{"compound": "Cl at the Σ7(321)[-111] symmetric tilt GB in fcc Cu", "system": "substitutional (Cu replaced), solute loading 1.05 atoms per nm²", "method": "PBEsol + Landauer transport", "remark": "the same calculation in r2SCAN missed its lab check on pure metals' clean boundaries; may not be converged", "ΔRA relative to the clean boundary [fΩ m²]": 0.144, "resistance–area product (RA) [fΩ m²]": 0.300, "average probability of electron reflection [%]": 25.6, "ballistic Landauer conductance per unit area [×10¹⁵ S/m²]": 0.8528}
{"compound": "C at the Σ3 (111)[1-10] symmetric tilt grain boundary in bcc Mo", "system": "interstitial, 1.45 solute atoms per nm²", "method": "LAK + Landauer transport", "remark": "the same calculation in r2SCAN missed its lab check on pure metals' clean boundaries; may not be converged", "ΔRA relative to the clean boundary [fΩ m²]": 0.064, "resistance–area product (RA) [fΩ m²]": 0.871, "average probability of electron reflection [%]": 50.3, "ballistic Landauer conductance per unit area [×10¹⁵ S/m²]": 0.5775}
{"compound": "O atom in an interstitial site of the asymmetric 70° (10 -6 -4 1)/(8 -6 -2 -9) GB in hcp Ru", "system": "site ranked 26 of 137 by stability with a machine-learned interatomic potential (1 = most stable), 0.99 solute atoms/nm²", "method": "r2SCAN + Landauer transport", "remark": "this method missed its lab check on pure metals' clean boundaries", "ΔRA relative to the clean boundary [fΩ m²]": 0.108, "resistance–area product (RA) [fΩ m²]": 0.868, "electron reflection coefficient R (mean), (10 -6 -4 1) side incidence [%]": 55.1, "electron reflection coefficient R (mean), (8 -6 -2 -9) side incidence [%]": 60.5, "ballistic Landauer conductance per unit area [×10¹⁵ S/m²]": 0.6659}